Calculated properties

Crystal	Symmetry	Case	Functional	Remark	Isotropic hyperfine coupling constant of ¹⁷⁷Hf [MHz]	b(¹⁷⁷Hf) in A∥ = a + 2b [MHz]
monoclinic hafnia	-	V_O-Ti_Hf pair, charge -2, spin 1, on the O site with 4 Hf at a mean 2.20 Å, about C1 symmetry, nucleus: Hf with 7 O at 2.04 to 2.27 Å, 3.37 Å from the atom with the most spin	HSE06	hardly checked against measurements for such a metal; the isotropic part lacks core polarization	3.39	-0.15
ordered Hf0.5Zr0.5O2	Pc	V_O-V_O pair, polar orthorhombic phase, Hf and Zr in alternate (001) planes, charge +1, spin 1/2, on the O site with 1 Hf and 2 Zr at a mean 2.11 Å and the O site with 2 Hf and 2 Zr at a mean 2.19 Å, about C1 symmetry, nucleus: Hf with 6 O at 2.03 to 2.24 Å, 3.91 Å from the atom with the most spin	r²SCAN on HSE06 geometries	the isotropic part lacks core polarization	88.4	7.07